Calculated properties

HfSnZrTiS8 in P2/m / r2SCAN (remark: doubtful: it includes the strain energy of another functional's geometry) / energy of mixing from Hf2ZrTiS8 and Sn2ZrTiS8 in the P2/m structure: -5.359 meV/atom